First-principles data

We ran rev-vdW-DF2 on substitutional Sn at the Ni site 4.3 Å below the Al-terminated NiAl(100) surface (remark: this method missed its lab check on pure metals; the clean slab may be magnetic) and found that its Sn-for-Ni substitution energy vs. α-Sn and ferromagnetic bulk Ni is 3.52 eV.
We ran r2SCAN on HSE06 geometries on the zirconium-barium pair (Zr_Hf–Ba_Hf) in baddeleyite-type HfO2 (charge -1, spin 1/2, about C1 symmetry, nucleus: Hf with 7 O at 2.04 to 2.21 Å, 2.16 Å from the atom with the most spin) (remark: this charge is never the stable one) and found that its spin density integrated over the atom's Voronoi cell is -0.006 electrons.
When held-flat layered hexagonal AlN with O on the anion sublattice (6.25% of sites) and compensating vacancies on the cation sublattice (2.08% of sites) (clamped to the wurtzite phase's (0001) plane at -3% biaxial strain, Al47N45O3 cell) is calculated with HSE06 on r2SCAN+rVV10 geometries (remark: not checked against measurements), the valence band maximum relative to that of the wurtzite film, aligned at the anions is 0.55 eV and the conduction band offset (this phase's CBM minus the wurtzite film's, aligned on the anions) is 0.63 eV.
When atomic Cl adsorbed on Ni/Si-terminated NiSi(111) precovered with 0.6 iPr-dad per nm² (1.54 nm² cell, iPr-dad: 1,4-diisopropyl-1,4-diazabutadiene) is calculated with rev-vdW-DF2, the net charge of the adsorbed species by Bader analysis is -0.75 e, the ΔWF on adsorption is 0.13 eV and the upper end of the adsorbate's harmonic vibrational spectrum is 301 cm^-1.
We ran ωB97M-V/C-PCM//B3LYP-D4 on the aqueous cleavage of the Si-N bond of Si(OH)3-NHSi(NH2)3 (a cluster model of silicon nitride) by OH⁻ (3 further explicit waters, etchant at 1 mol/L, associative path) (remark: this method missed its lab check) and found that its ΔG of the product complex vs. separated reactants (25 °C) is -36.5 kJ mol⁻¹.
We ran DFT-PBEsol on Si-doped tetragonal Hf0.75Zr0.25O2 (P42/nmc) with 3.12% of the cation sites substituted (stress-free, one quasi-random Hf23Zr8SiO64 cell) (remark: not checked against measurements) and found that its tr(ε_∞)/3 is 5.23.
When the nitrogen-aluminum pair (N_O–Al_Ti) in anatase TiO2 (space group I41/amd) (charge +4, C1 symmetry, local vibrational mode: the highest of 4) is calculated with DFT-r2SCAN (remark: its lab check passed, but had no case like this; the structure may be metastable in r2SCAN), the harmonic wavenumber is 1325 cm^-1 and the localised-mode wavenumber in the harmonic approximation for ¹⁵N rather than ¹⁴N on the defect's N site is 1300 cm^-1.
When the reaction Na-O + NH3 → Na-NH2 + H-O of one molecule with one Na-O bond in amorphous Na2Si2O5 (at one 2.28 Å bond picked as typical, with the attacked Na bonded to 5 O, and the leaving O to 1 Si and 3 Na at angles of 86°, 99° and 134° to the bond) is calculated with r2SCAN on r2SCAN+rVV10 geometries (remark: barely checked against measurements; a learned potential made the glass; other bonds change too; probably about 0.2 eV too low, to judge by coupled cluster on molecules; the search is unsure in glasses with a metal; includes a lasting rearrangement of the glass), the energy of the activated complex relative to the free gas and the bare glass is 1.91 eV.
When Mg substituting for Hf in a Mo(110)/monoclinic HfO2(010)/Mo(110) stack (2.8 Å from the electrode's outer plane at interface 1, at a site bonded to 1 Mo + 5 O, 9.4×10¹³ per cm²) is calculated with LAK (remark: one site in one model; includes another atom's leaving its site; not checked against measurements), the E_f at the electrode's Fermi level vs. hcp Mg and hcp Hf is 1.28 eV.
We ran DFT-PBEsol on the band of the Ge-Cl stretch of Cl bonded to Ge (one mode per cell) at the reacting site before the step MoO2Cl* → MoO2* + Cl* (earlier: MoO2Cl2 dissociates at its bond to Cl) on clean germanium (100) surface with p(2×2) dimer buckling (1.3 nm² cell) and found that its average length of the stretching bonds is 2.196 Å.
We ran transition-state theory on r2SCAN+rVV10 with PBEsol's prefactor on an isolated Sb adatom at a close-packed step edge of Rh(100) (remark: this method missed its lab check on barriers; the program warned about an electronic state; the slab's magnetism may be an artefact) and found that its hopping rate per path along the step edge, at its foot, at 25 °C is 65 s⁻¹, its hopping rate per path along the step edge, at its foot, at 100 °C is 9200 s⁻¹, its hopping rate per path along the step edge, at its foot, at 250 °C is 2.6e+06 s⁻¹ and its hopping rate per path along the step edge, at its foot, at 400 °C is 5.8e+07 s⁻¹.
When N on O's site in rhombohedral LaAlO3 (space group R-3c) (charge +3, C1 symmetry, local vibrational mode: the 3rd highest of 3 found about its light atoms) is calculated with DFT-r2SCAN (remark: its lab check passed, but had no case like this; may lie within the host's longitudinal optical band), the harmonic wavenumber is 776 cm^-1.
We ran HSE06 at r2SCAN's lattice on oxygen substituting for arsenic in zinc blende AlAs (charge +1, C3v symmetry, local vibrational mode: the 3rd highest of 5, mostly of atoms other than the defect's O, degenerate, in a phonon gap) (remark: its lab check passed, but had no case like this; the structure may be metastable in r2SCAN) and found that its harmonic mode frequency ω (64-site supercell, Brillouin zone sampled at one point) is 314 cm^-1.
When Ti substituting for Si at the Σ9 (221)[1-10] symmetric tilt grain boundary in fluorite CoSi2 (most stable site, one solute atom per 1.27 nm²) is calculated with DFT-r2SCAN, the minimum Ti-Si distance from the solute is 2.46 Å, the minimum Ti-Co distance from the solute is 2.60 Å, the Bader charge of the Ti solute is 1.34 e and the Voronoi polyhedral volume of the Ti solute atom is 12.6 Å^3.
We ran DFT-r2SCAN on an H atom (neighbours Ga at 1.61 Å (which has 4 O), Ga at 1.84 Å (4 O); nearest O at 2.28 and 2.45 Å) at an O vacancy holding two H (charge 0; as two H on metals; the missing O was bonded to 3 Ga; nearest metals Ga at 1.9 Å, Ga at 2.3 Å, Ga at 2.7 Å, Ga at 3.0 Å and Ga at 3.3 Å) in amorphous In-Ga-O with In:Ga = 1:2 (remark: such values missed their lab check, which had only other elements; a learned potential made the glass; includes a lasting rearrangement of the glass) and found that its ²H quadrupole coupling C_Q (eQV_zz/h) is 0.079 MHz and its electric-field-gradient (EFG) asymmetry η is 0.28.
We ran LAK on r2SCAN geometries on a Zn atom (bonded to 4 O at 1.92 to 2.00 Å) (the 3rd highest in coupling of 3 such) in amorphous In-Zn-O with In:Zn = 1:5 (defect-free, quenched sample 6) (remark: such values missed their lab check; a learned potential made the glass) and found that its electric quadrupole interaction constant C_Q(⁶⁷Zn) is -15.3 MHz.
We ran r2SCAN ΔSCF on the strontium-silicon pair (Sr_Zr–Si_Zr) in monoclinic ZrO2 (space group P21/c) (charge -2, atom: Si with 4 O at 1.61 to 1.69 Å, part of the defect) (remark: such values missed their lab check; the frozen core may make Si's shifts 10 to 20% too large) and found that its ΔE_B(Si 2p) relative to Si_Zr (q = 0) is -0.67 eV, its initial-state Si 2p binding-energy shift with respect to the Si_Zr defect with charge 0 is -0.76 eV and its Si 2p XPS shift due to final-state effects (referenced to silicon substituting for zirconium in the 0 charge state) is 0.09 eV.
When the reactant complex of the gas-phase ligand exchange AlH(CH3)2 + SiH(CH3)3 → AlH2(CH3) + Si(CH3)4 (singlet) is calculated with ωB97X-D3(BJ), the entropy change from the isolated reactants at 298 K and 1 bar is -147.6 J/(mol K), the d(Al–Si) of the additional bond between the reactants is 3.09 Å, the Al-Si Mayer bond order (extra bond between the reactants) is 0.13 and the sum of Hirshfeld atomic charges Σq over the fragment from reactant 1 is -0.18 e.
We ran ωB97X-D3(BJ) on the saddle point for the gas-phase Al(C2H5)3 + HBr → Al(C2H5)2Br + C2H6 protonolysis reaction (singlet path) and found that its H-C distance (forming bond) is 1.78 Å and its Mayer's bond order for the nascent hydrogen-carbon bond is 0.13.
We ran DFT-HSE06 on substitutional F at the O site in a-InGaZnO with In:Ga:Zn = 3:2:1 (at an O site originally bonded to Ga at 1.85 Å, Ga at 1.97 Å, In at 2.25 Å, In at 2.63 Å) (remark: a learned potential made the glass; not checked against measurements; one site in one model) and found that its Fermi level, counted upwards from the conduction band minimum, at which the ion takes two electrons and parts into a neutral O vacancy and a distant ion (charge +1) is 0.58 eV.
When zirconium substituting for magnesium in B1 MgO (charge +2) is calculated with PBEsol (partly with r2SCAN force constants) + T-matrix (remark: not checked against measurements; the defect's scattering is probably a little low; a charged defect's resonance can depend on the cell's size), the lowest-lying phonon scattering resonance frequency, phase-shift derived, sharp or broad is 5.3 THz.
We ran LAK on r2SCAN geometries on an In atom (bonded to 5 O at 2.05 to 2.28 Å) in amorphous In-Zn-O with In:Zn = 5:1 (defect-free, quenched sample 5) (remark: such values missed their lab check, which had only other elements; a learned potential made the glass) and found that its ¹¹⁵In nuclear quadrupole coupling constant (C_Q) is -310 MHz.
When B on Si's site next to a vacancy of O in α-quartz SiO2 (space group P3221) (net spin 1 μB at charge 0 and 0 μB at charge -1) is calculated with DFT-r2SCAN (remark: the pair isn't bound at some charges; one vibration describes it poorly; the carrier moves to other atoms on the way, and a lower barrier may exist; such barriers missed their lab check, and real ones can be far lower), the ΔE_b for hole capture, q = -1 (classical, from potential energy curves along the configuration coordinate) is 0.77 eV and the Marcus barrier for hole capture in charge state -1 is 0.53 eV.
When an O atom (bonded to 1 In and 2 Ga; 3.43 Å from the defect) at two interstitial H from a split H2 (charge 0; as one H on metal and a hydroxyl; the metals nearest to either H are Zn at 1.9 Å, In at 1.9 Å, Ga at 2.4 Å, In at 2.5 Å and Zn at 3.2 Å) in amorphous InGaZnO4 with a low mass density of 4.75 g cm⁻³ is calculated with LAK on r2SCAN geometries (remark: such values missed their lab check; a learned potential made the glass), the ¹⁷O quadrupolar coupling constant C_Q is 5.10 MHz.